Computed values

We ran optB86b-vdW on Mg2Hg4Se3S3 [P1, #1] (remark: doubtful: it includes the strain energy of another functional's geometry) and found that its energy of mixing from MgHg2S3 and MgHg2Se3 in the Cmc21 structure is -7.322 meV/atom.